Computed values

With DFT-PBEsol, we obtain for Ba3ZnN2O [P4/mmm] a volume of 21.6 A^3/atom. With SevenNet-l3i5 (machine-learned potential), we obtain for the Ni-Pt-Cu compound Ni3Pt4Cu [P4/mmm, No. 123] a volume of 13.3 A^3/atom.